r²SCAN+rVV10 gives the etch step F2(g) → F (on a further Si) + F (on a further Si), with the surface's Si-Si parted (the first reaction of F2 near the C-Si dimer bond of (*Si)2(*SiH)CH; C in place of the reacting Si atom) on Si(100)(2×1) with two H atoms per dimer (one on each Si) (computational cell spanning 1.18 nm² in the surface plane) a zero-point energy difference, product minus isolated reactants of 0.06 eV.